Formula, Space group, System, Method, Remark, Result
indium gallium zinc oxide, R3m, substitutional silicon impurity at the zinc site (SiZn), DD-RSH-CAM, further charges may be stable, trap level E_t − E_v (2+/1+) 4.36 eV; trap depth E_c − E_t (2+/1+) 0.11 eV; trap level E_t − E_v (1+/0) 4.44 eV; trap depth E_c − E_t (1+/0) 0.03 eV
aluminum nitride, -, native nitrogen interstitial (N_i), r²SCAN, -, trap level E_t − E_v (3+/2+) -0.53 eV; trap level E_t − E_v (2+/1+) -0.03 eV; trap level E_t − E_v (1+/0) 1.70 eV; trap level E_t − E_v (0/1-) 2.13 eV; trap level E_t − E_v (1-/3-) 4.40 eV